Calculated properties

Task: estimate the PBEsol result for CdZn3RhY in #160.
Answer: Voigt–Reuss–Hill shear modulus 56.99 GPa, Young's modulus E in the Hill approximation 144.7 GPa, highest Γ-point phonon frequency of the simulation cell 297.4 1/cm, formation energy referenced to the F-43m phases of YRhZn4 and YRhCd4 30.76 meV per atom, νH 0.270 and polycrystalline P-wave velocity 4.623 km s⁻¹

Task: estimate the PET-OMat-S (machine-learned potential) result for CoMn5PdFe2 in #8.
Answer: Voigt–Reuss–Hill shear modulus 74.58 GPa, Young's modulus E in the Hill approximation 184.7 GPa, highest Γ-point phonon frequency of the simulation cell 253.7 1/cm, formation energy referenced to the C2/m phases of Fe2PdMn6 and Fe2PdCo6 5.092 meV per atom, νH 0.238 and polycrystalline P-wave velocity 5.031 km s⁻¹

Task: estimate the PET-OMat-S (machine-learned potential) result for Ga5AlAg12 in #189.
Answer: Voigt–Reuss–Hill shear modulus 28.83 GPa, Young's modulus E in the Hill approximation 77.51 GPa, c11 128.6 GPa, c12 67.75 GPa, c13 56.57 GPa and c33 128.4 GPa

Q: What does PBEsol give for CaOF in C2/m?
A: The Voigt–Reuss–Hill shear modulus is 43.38 GPa, the Young's modulus E in the Hill approximation is 112.4 GPa and the νH is 0.295.

Q: What does PET-OMAD-S (machine-learned potential) give for Au3Ba2 in #63?
A: The Voigt–Reuss–Hill shear modulus is 14.31 GPa, the Young's modulus E in the Hill approximation is 38.26 GPa, the νH is 0.337, the polycrystalline P-wave velocity is 2.440 km s⁻¹, the isotropic aggregate VS is 1.210 km s⁻¹ and the elastic Debye temperature θD is 131.0 K.

Task: estimate the PET-OMat-S (machine-learned potential) result for VFe4AlSi2 in R-3m.
Answer: Voigt–Reuss–Hill shear modulus 137.6 GPa, Young's modulus E in the Hill approximation 344.9 GPa, c11 423.0 GPa, c12 142.2 GPa, c13 139.0 GPa and c33 413.9 GPa

Q: What does HSE06 give for Ga2TlCs3O6 in #12?
A: The Voigt–Reuss–Hill shear modulus is 29.52 GPa, the Young's modulus E in the Hill approximation is 80.68 GPa, the formation energy referenced to the R-3m phases of CsTlO2 and CsGaO2 is 13.50 meV per atom, the νH is 0.367, the polycrystalline P-wave velocity is 4.358 km s⁻¹ and the isotropic aggregate VS is 1.999 km s⁻¹.

Task: estimate the PET-MAD-S 1.6 (machine-learned potential) result for MgSr6Ba2 in #71.
Answer: Voigt–Reuss–Hill shear modulus 6.70 GPa, Young's modulus E in the Hill approximation 17.24 GPa, highest Γ-point phonon frequency of the simulation cell 113.4 1/cm, formation energy referenced to the I4/mmm phases of Ba8Mg and Sr8Mg 9.256 meV per atom, νH 0.288 and polycrystalline P-wave velocity 2.793 km s⁻¹

Q: What does PET-MAD-S 1.6 (machine-learned potential) give for InGa5Sb3BiAs2 in Pm?
A: The Voigt–Reuss–Hill shear modulus is 29.42 GPa, the Young's modulus E in the Hill approximation is 73.57 GPa, the highest Γ-point phonon frequency of the simulation cell is 248.9 1/cm, the formation energy referenced to the Pmm2 phases of InGa5Sb3As3 and InGa5Sb3Bi3 is 8.208 meV per atom, the νH is 0.250 and the polycrystalline P-wave velocity is 3.892 km s⁻¹.

Q: What does MACE-MPA-0 (machine-learned potential) give for CuMo3 in #223?
A: The Voigt–Reuss–Hill shear modulus is 97.27 GPa, the Young's modulus E in the Hill approximation is 262.4 GPa, the c11 is 467.4 GPa, the c12 is 200.8 GPa, the c44 is 78.59 GPa and the highest Γ-point phonon frequency of the simulation cell is 200.9 1/cm.

Q: What does PET-OMat-S (machine-learned potential) give for Ga6La3Si5Ge in #146?
A: The Voigt–Reuss–Hill shear modulus is 35.61 GPa, the Young's modulus E in the Hill approximation is 89.50 GPa, the highest Γ-point phonon frequency of the simulation cell is 294.1 1/cm, the formation energy referenced to the P-3m1 phases of LaGa2Ge2 and LaGa2Si2 is -0.407 meV per atom, the νH is 0.257 and the polycrystalline P-wave velocity is 4.574 km s⁻¹.

Task: estimate the SevenNet-0 (machine-learned potential) result for Zn40Fe4TiZr in #216.
Answer: Voigt–Reuss–Hill shear modulus 24.66 GPa, Young's modulus E in the Hill approximation 68.18 GPa, highest Γ-point phonon frequency of the simulation cell 280.8 1/cm, formation energy referenced to the Fd-3m phases of ZrFe2Zn20 and TiFe2Zn20 -0.868 meV per atom, νH 0.383 and polycrystalline P-wave velocity 4.197 km s⁻¹

Q: What does EAM (force field) give for Ag3Co5 in #44?
A: The Voigt–Reuss–Hill shear modulus is 45.24 GPa, the Young's modulus E in the Hill approximation is 123.7 GPa, the νH is 0.367, the polycrystalline P-wave velocity is 4.769 km s⁻¹, the isotropic aggregate VS is 2.187 km s⁻¹ and the elastic Debye temperature θD is 307.6 K.

Task: estimate the SevenNet-0+D3(BJ) (machine-learned potential) result for Y8Si3Ge5O28 in P1.
Answer: Voigt–Reuss–Hill shear modulus 55.27 GPa, Young's modulus E in the Hill approximation 146.5 GPa, highest Γ-point phonon frequency of the simulation cell 945.7 1/cm, formation energy referenced to the P43212 phases of Y2Ge2O7 and Y2Si2O7 2.429 meV per atom, νH 0.325 and polycrystalline P-wave velocity 6.737 km s⁻¹

Q: What does PBEsol give for In2CuAuTe4 in #82?
A: The Voigt–Reuss–Hill shear modulus is 18.19 GPa, the Young's modulus E in the Hill approximation is 48.73 GPa, the c11 is 65.33 GPa, the c12 is 43.25 GPa and the c13 is 43.20 GPa.

Q: What does SevenNet-0 (machine-learned potential) give for Zn3Fe3NbZr5 in #35?
A: The Voigt–Reuss–Hill shear modulus is 23.80 GPa, the Young's modulus E in the Hill approximation is 67.62 GPa, the highest Γ-point phonon frequency of the simulation cell is 212.4 1/cm, the νH is 0.421, the polycrystalline P-wave velocity is 4.821 km s⁻¹ and the isotropic aggregate VS is 1.783 km s⁻¹.

Q: What does PET-OMat-S (machine-learned potential) give for Sc3Y3P2As3Sb in #8?
A: The Voigt–Reuss–Hill shear modulus is 46.45 GPa, the Young's modulus E in the Hill approximation is 115.9 GPa, the highest Γ-point phonon frequency of the simulation cell is 299.8 1/cm, the formation energy referenced to the C2/m phases of Sc6P2As3Sb and Y6P2As3Sb is 23.78 meV per atom, the νH is 0.247 and the polycrystalline P-wave velocity is 5.319 km s⁻¹.

Task: estimate the PBEsol result for Ag2In2STe2Se in C2.
Answer: Voigt–Reuss–Hill shear modulus 14.05 GPa, Young's modulus E in the Hill approximation 38.31 GPa, highest Γ-point phonon frequency of the simulation cell 279.4 1/cm, formation energy referenced to the C2 phases of Ag2In2STe3 and Ag2In2SSe3 10.54 meV per atom, νH 0.363 and polycrystalline P-wave velocity 3.358 km s⁻¹

Q: What does PET-MAD-S 1.6 (machine-learned potential) give for AlCu4Ti in #65?
A: The Voigt–Reuss–Hill shear modulus is 54.44 GPa, the Young's modulus E in the Hill approximation is 144.6 GPa, the νH is 0.328, the polycrystalline P-wave velocity is 5.442 km s⁻¹, the isotropic aggregate VS is 2.752 km s⁻¹ and the elastic Debye temperature θD is 394.0 K.

Q: What does Stillinger-Weber (force field) give for HgCd2Se2Te in #156?
A: The Voigt–Reuss–Hill shear modulus is 22.74 GPa, the Young's modulus E in the Hill approximation is 58.92 GPa, the c11 is 78.63 GPa, the c12 is 31.67 GPa, the c13 is 31.31 GPa and the c33 is 87.26 GPa.

Q: What does SevenNet-0 (machine-learned potential) give for NiPt2Fe2Mn in #123 (remark: not the ground state)?
A: The Voigt–Reuss–Hill shear modulus is 66.79 GPa, the Young's modulus E in the Hill approximation is 186.5 GPa, the c11 is 514.4 GPa, the c12 is 245.3 GPa, the c13 is 224.7 GPa and the c33 is 341.1 GPa.

Task: estimate the PET-OMat-S (machine-learned potential) result for MnPbLi2Cl6 in #148.
Answer: Voigt–Reuss–Hill shear modulus 10.66 GPa, Young's modulus E in the Hill approximation 28.23 GPa, c11 43.09 GPa, c12 17.18 GPa, c13 18.97 GPa and c33 45.01 GPa

Q: What does MACE-MPA-0 (machine-learned potential) give for LaCaSi2 in #63?
A: The Voigt–Reuss–Hill shear modulus is 41.57 GPa, the Young's modulus E in the Hill approximation is 100.0 GPa, the νH is 0.203, the polycrystalline P-wave velocity is 5.316 km s⁻¹, the isotropic aggregate VS is 3.245 km s⁻¹ and the elastic Debye temperature θD is 366.2 K.

Task: estimate the r2SCAN result for Sr2CuSi2O7 in P-421m.
Answer: Voigt–Reuss–Hill shear modulus 43.85 GPa, Young's modulus E in the Hill approximation 114.3 GPa, c11 169.8 GPa, c12 83.83 GPa, c13 58.94 GPa and c33 138.8 GPa

Task: estimate the SevenNet-0 (machine-learned potential) result for Pd12NbTaSc2 in #139.
Answer: Voigt–Reuss–Hill shear modulus 43.02 GPa, Young's modulus E in the Hill approximation 118.5 GPa, highest Γ-point phonon frequency of the simulation cell 191.6 1/cm, formation energy referenced to the P4/mmm phases of ScNbPd6 and ScTaPd6 -0.887 meV per atom, νH 0.377 and polycrystalline P-wave velocity 4.497 km s⁻¹

Q: What does SevenNet-l3i5 (machine-learned potential) give for NiSnBi in R-3m?
A: The Voigt–Reuss–Hill shear modulus is 7.87 GPa, the Young's modulus E in the Hill approximation is 22.08 GPa, the c11 is 60.30 GPa, the c12 is 30.22 GPa, the c13 is 29.22 GPa and the c33 is 45.43 GPa.

Q: What does PET-OMat-S (machine-learned potential) give for AlInPSb in #17?
A: The Voigt–Reuss–Hill shear modulus is 28.19 GPa, the Young's modulus E in the Hill approximation is 71.81 GPa, the νH is 0.274 and the HV (empirical estimate) is 4.257 GPa.

Q: What does PET-OMat-S (machine-learned potential) give for PdPt5Ge3 in Amm2?
A: The Voigt–Reuss–Hill shear modulus is 25.42 GPa, the Young's modulus E in the Hill approximation is 72.67 GPa, the highest Γ-point phonon frequency of the simulation cell is 239.8 1/cm, the νH is 0.429, the polycrystalline P-wave velocity is 3.684 km s⁻¹ and the isotropic aggregate VS is 1.297 km s⁻¹.

Task: estimate the MACE-MPA-0 (machine-learned potential) result for SrCaPd2P2 in Pmm2.
Answer: Voigt–Reuss–Hill shear modulus 32.45 GPa, Young's modulus E in the Hill approximation 85.01 GPa, highest Γ-point phonon frequency of the simulation cell 289.5 1/cm, νH 0.310, polycrystalline P-wave velocity 4.724 km s⁻¹ and isotropic aggregate VS 2.480 km s⁻¹

Task: estimate the PET-OMat-S (machine-learned potential) result for Cs4Mg2SnSi in Amm2.
Answer: Voigt–Reuss–Hill shear modulus 4.38 GPa, Young's modulus E in the Hill approximation 11.55 GPa, highest Γ-point phonon frequency of the simulation cell 332.1 1/cm, formation energy referenced to the Cmcm phases of Cs2MgSi and Cs2MgSn 2.125 meV per atom, νH 0.318 and polycrystalline P-wave velocity 2.233 km s⁻¹

Q: What does r2SCAN give for AuK2Rb2Br2Cl in #10?
A: The Voigt–Reuss–Hill shear modulus is 7.53 GPa, the Young's modulus E in the Hill approximation is 19.31 GPa, the formation energy referenced to the P2/m phases of Rb4AuBr2Cl and K4AuBr2Cl is 5.417 meV per atom, the νH is 0.283, the polycrystalline P-wave velocity is 2.659 km s⁻¹ and the isotropic aggregate VS is 1.463 km s⁻¹.

Q: What does PET-OMAD-S (machine-learned potential) give for WMoTa2Si2C6 in #8?
A: The Voigt–Reuss–Hill shear modulus is 65.57 GPa, the Young's modulus E in the Hill approximation is 178.9 GPa, the highest Γ-point phonon frequency of the simulation cell is 745.6 1/cm, the formation energy referenced to the P3m1 phases of TaMoSiC3 and TaWSiC3 is -0.797 meV per atom, the νH is 0.364 and the polycrystalline P-wave velocity is 5.957 km s⁻¹.